First-principles data

Ag2B2SeS3 (space group #1)
functional: r²SCAN
density: 4.214 g/cm³
mean distance to the nearest neighbour: 2.066 Å
lattice constant a: 5.276 Å
lattice constant b: 5.918 Å
lattice constant c: 6.008 Å
mean distance from S to its 2 nearest neighbours: 1.922 Å

rock-salt HfN, sheared by +5.4% between the [110] and [001] axes
functional: PBEsol
lowest optical phonon at the zone centre (negative if imaginary): 497.4 cm⁻¹
electron-phonon coupling constant λ: 0.697
electrons' mean free path at 300 K: 6.300 nm

RhCoAl2 (space group #225)
functional: HSE06
remark: doubtful: it includes the strain energy of another functional's geometry
formation energy: -0.89 eV per atom

SrMg2Cu (space group #160)
functional: SevenNet-l3i5 (machine-learned potential)
lowest optical phonon at the zone centre (negative if imaginary): 79.16 cm⁻¹